N-doped amorphous In-Zn-O (one N_O, In:Zn = 1:2), charge -1, as a nitride ion, with N bonded to Zn at 1.87 Å, Zn at 1.95 Å, In at 2.13 Å, In at 2.20 Å
functional: r2SCAN
remark: a learned potential made the glass; in a larger cell the conduction band may take its electrons
largest harmonic vibrational wavenumber with only the defect atoms free to move: 655 cm-1
Bader effective charge of that N: -1.53 e

OH-terminated amorphous Al2O3 (7.2 OH nm⁻²), reaction O-H* + MoCl5 → O-MoCl4* + HCl at a full inhibitor layer of acetic acid (bound by AcOH + OH* → C2H3O2* + H2O; 5.4 per nm²), 1.11 nm² cell
functional: rev-vdW-DF2//r2SCAN+rVV10
remark: not checked against measurements; a higher saddle may lie on the way; a surface atom is drawn up, over an unknown barrier; an unconfirmed saddle; one patch of a glass that a learned potential made; other bonds change too; the reference layer relaxed to a lower form; the slab has a lower form
transition-state energy relative to the separated reactants: 1.77 eV
ETS − EIS, with the adsorbed state as initial state (IS): 2.71 eV
TS energy on the inhibited surface relative to that on the uninhibited surface, each at its best site: 2.79 eV

reaction MoF5(gas) + 5/4 N2H4(gas) ⟶ Mo(solid) + 5/4 N2(gas) + 5 HF(gas)
functional: optB88-vdW//rev-vdW-DF2
remark: this method missed its lab check, putting depositions too far uphill
electronic energy change of the reaction, ΔE: 0.61 eV
free energy change of the reaction at 200 °C, 1 bar of each gas: -2.11 eV
free energy change of the reaction at 300 °C, 1 bar of each gas: -2.62 eV
free energy change of the reaction at 400 °C, 1 bar of each gas: -3.13 eV

OH-terminated amorphous SiO2 (4.1 OH nm⁻²), reaction O-H* + RuCpEt(CO)2 → O-RuEt(CO)2* + CpH (RuCpEt(CO)2 = dicarbonyl(cyclopentadienyl)(ethyl)ruthenium) at a full inhibitor layer of (dimethylamino)trimethylsilane (bound by SiMe3(NMe2) + H* → SiC3H9* + C2H7N; 2.8 per nm²), 1.45 nm² cell
functional: rev-vdW-DF2//r2SCAN+rVV10
remark: not checked against measurements; a higher saddle may lie on the way; an unconfirmed saddle; one patch of a glass that a learned potential made; the slab has a lower form
transition-state energy relative to the separated reactants: 2.94 eV
ETS − EIS, with the adsorbed state as initial state (IS): 3.43 eV
TS energy on the inhibited surface relative to that on the uninhibited surface, each at its best site: 2.51 eV

individual ruthenium atom adsorbed on the (111) surface of copper under an equibiaxial compressive strain of 1.5%
functional: transition-state theory on RPBE with r2SCAN+rVV10's prefactor
remark: not checked against measurements; only a scale, as the barrier is under 3 kT
Γ_hop per path in the easiest direction at 25 °C: 8e+11 s⁻¹
Γ_hop per path in the easiest direction at 100 °C: 9.4e+11 s⁻¹
Γ_hop per path in the easiest direction at 250 °C: 1.1e+12 s⁻¹
Γ_hop per path in the easiest direction at 400 °C: 1.3e+12 s⁻¹

amorphous InGaZnO4, In atom (bonded to 7 O; 3.87 Å from the defect) at an O vacancy holding one H (charge -1; as H on metal; the missing O was bonded to 2 In and 1 Zn; nearest metals In at 2.0 Å, In at 2.1 Å, Zn at 2.4 Å, Ga at 2.8 Å and Ga at 2.9 Å)
functional: r2SCAN
remark: such values missed their lab check, which had only other elements; a learned potential made the glass; metals trap two of the electrons, and in HSE06 such forms are almost never as stable as charge +1
indium-115 quadrupolar coupling C_Q: 269 MHz
quadrupole asymmetry parameter η: 0.68

surface reaction CH3C(C)C(CH3)CHO_ads → CH3C(C)C(CH3)CO_ads + H_ads on single-crystal Ru(10-15)
functional: r2SCAN+rVV10//rev-vdW-DF2
remark: not checked against measurements
reaction energy with each species adsorbed separately: -0.51 eV

β-Si3N4(0001) with 6.0 Si-H/nm² and 6.0 NH/nm², reaction N-H* + RuO4 → N-RuO3(OH)*, 1.50 nm² cell, gas at 10 Pa
functional: transition-state theory on HSE06-D3(BJ)//r2SCAN+rVV10
remark: r2SCAN+rVV10 missed its lab check on sticking probabilities; an electron probably moves on adsorption; with estimated vibrations
log10 k_fwd (k_fwd in s⁻¹, adsorbed reactant) at 250 °C: -2.6

gaseous SnEt4, name: tetraethyltin
functional: ωB97M-V without VV10//ωB97X-D3(BJ)
remark: not checked against measurements
mean electronic polarisability at zero frequency: 20.9 Å³

conversion of surface-bound RhCl3 and BH2 into surface-bound RhCl2 and BH2Cl on Rh(111)
functional: harmonic transition-state theory on rev-vdW-DF2
remark: this method missed its lab check on barriers
log10 of the forward rate constant in s⁻¹ at 200 °C, per site at unit coverages: 7.1
log10 of the forward rate constant in s⁻¹ at 300 °C, per site at unit coverages: 7.9
log10 of the forward rate constant in s⁻¹ at 400 °C, per site at unit coverages: 8.5
log10 of the reverse rate constant in s⁻¹ at 300 °C, per site at unit coverages: 9.1

C2* on N/Ti-terminated TiN(100)
functional: rev-vdW-DF2
shortest C-Ti distance (adsorbate C, surface Ti): 2.03 angstrom
length of the C–C bond in the adsorbed state: 1.27 angstrom

rhombohedral LaAlO3 in No. 167, strontium-on-lanthanum substitution next to a silicon-on-aluminum substitution, charge 0, C1 symmetry, atom: the defect's Si, with 6 O as neighbours
functional: HSE06 at r2SCAN's lattice
ωE (stiffest axis, all other atoms clamped): 495 cm-1

diamond cubic Si in Fd-3m, interstitial Co
functional: r2SCAN
remark: may be far off, from a poor partition
net atomic charge of Co from Bader analysis, defect charge state +1: 0.27 e
net atomic charge of Co from Bader analysis, defect charge state 0: 0.07 e
net atomic charge of Co from Bader analysis, defect charge state -1: -0.25 e

the reaction BH2Cl* → BH2* + Cl* on W(110)
functional: optB88-vdW//rev-vdW-DF2
remark: not checked against measurements
reaction energy with each species adsorbed separately: -0.79 eV

amorphous HfO2 with 6.7 OH per nm², reaction C6H6N* + H* → aniline at a full inhibitor layer of aniline (bound by aniline + OH* → C6H6N* + H2O; 4.2 per nm²), 1.19 nm² cell
functional: transition-state theory on ωB97M-V//r2SCAN+rVV10
remark: r2SCAN+rVV10 missed its lab check on layers' densities and losses; a higher saddle may lie on the way; an unconfirmed saddle; one patch of a glass that a learned potential made; other bonds change too; the loss may only thin the layer; with estimated vibrations
log10 of the site-normalised net rate (s⁻¹) at 150 °C, parallel reactions not considered: 0.3
log10 of the site-normalised net rate (s⁻¹) at 250 °C, parallel reactions not considered: 3.7
log10 of the site-normalised net rate (s⁻¹) at 350 °C, parallel reactions not considered: 6.0
log10 of the site-normalised net rate (s⁻¹) at 450 °C, parallel reactions not considered: 7.6

clean monoclinic ZrO2(-111) surface, surface O atom (bonded to 2 Zr, and to Mo of the adsorbate; 0.2 Å above the adsorbate-free surface's top heavy atom) beside the adsorbed product of the step MoO2Cl2 → MoO2Cl* + Cl*, coverage 0.75 per nm²
functional: r2SCAN ΔSCF on r2SCAN+rVV10 geometries
remark: its lab check passed, but had no case like this; the product may have lower forms
O 1s binding energy (referenced to the vacuum level of the adsorbate-free surface, calibrated to one measured line): 536.19 eV
O 1s BE shift from the substrate signal: 1.05 eV
initial-state O 1s chemical shift referenced to the substrate signal: 1.17 eV
final-state contribution to the O 1s core-level shift relative to the substrate peak: -0.12 eV

intermediate species in the gas-phase formation of MoO2(SiCl2I)I from MoO2I2 and SiCl2 via insertion, singlet, with both the old and the new bonds
functional: PW6B95-D3(BJ)//ωB97X-D3(BJ)
remark: not checked against measurements
relative enthalpy ΔH at 298 K (isolated reactants taken as zero): -97.0 kJ mol⁻¹

loss of Cl⁻ from CF2Cl on gas-phase electron attachment to leave neutral CF2
functional: ωB97M-V//ωB97X-D3(BJ)
remark: not checked against measurements
0 K thermochemical threshold energy: -1.57 eV

aqueous germanium–germanium bond oxidation in the GeH2F–GeH3 cluster model of Ge with peracetic acid as the oxidant, 3 further explicit waters, etchant at 1 mol/L, multistep oxidation
functional: ωB97M-V/SMD//B3LYP-D4
remark: this method missed its lab check
ΔG of the reactant complex vs. separated reactants (25 °C): 23.2 kJ mol⁻¹
ΔGIM relative to the sum of the isolated reactants (adduct intermediate, T = 25 °C): 57.5 kJ mol⁻¹
ΔG(separated reactants → product complex) at 25 °C: -356.3 kJ mol⁻¹

isolated neutral N–P diatomic system, lowest electronic state found, head-on collision, by centre-of-mass energy
functional: scalar-relativistic LDA
remark: not checked against measurements
minimum interatomic separation R_min in a collision at 1 eV: 1.131 angstrom
minimum interatomic separation R_min in a collision at 3 eV: 1.104 angstrom
minimum interatomic separation R_min in a collision at 10 eV: 1.035 angstrom
minimum interatomic separation R_min in a collision at 30 eV: 0.917 angstrom
minimum interatomic separation R_min in a collision at 100 eV: 0.716 angstrom
minimum interatomic separation R_min in a collision at 300 eV: 0.4908 angstrom

B3-type Al0.83Sc0.17N with Y at 8.33% cation-site occupancy, stress-free, one quasi-random Al36Sc8Y4N48 cell
functional: PBEsol
remark: not checked against measurements
a-axis lattice parameter: 4.524 angstrom

clean AlN(10-10), recoil ejection of N from the surface, kick along the outward normal to the N atom, which has 3 N-Al bonds to the surface and is outermost, 0.93 nm² cell at 0 K, one trajectory after a recoil of 11.28 eV
functional: r2SCAN molecular dynamics
kinetic energy of N along the surface normal at t = 51.02 fs: 1.32 eV
kinetic energy of N along the surface normal at t = 61.87 fs: 1.08 eV
kinetic energy of N along the surface normal at t = 75.2 fs: 0.93 eV

a free-standing (111) film of 3 cation layers cut from monoclinic (P21/c) Hf0.5Zr0.5O2, Hf and Zr in alternate planes, with 4 × (O replaced by 2 F) on each face per 49 Å² cell
functional: r2SCAN+rVV10
remark: not checked against measurements
⟨M–O⟩ bond length of 3-coordinated surface O atoms: 2.06 angstrom
mean net Bader charge of surface O coordinated to 3 metal atoms: -1.27 e
⟨M–O⟩ bond length of 4-coordinated surface O atoms: 2.21 angstrom
mean net Bader charge of surface O coordinated to 4 metal atoms: -1.34 e

clean NiAl(110) surface, surface Al atom (bonded to 6 Ni and 4 Al, and to I of the adsorbate; level with the adsorbate-free surface's top heavy atom; one of 2 alike) beside reacted TiI4 (split into I3Ti (on Ni) and I (on Al and Ni)), coverage 1.08 per nm²
functional: RPBE ΔSCF on r2SCAN+rVV10 geometries
remark: its lab check passed, but had no case like this; other products may be lower
Al 2p3/2 BE shift from the substrate signal: 0.20 eV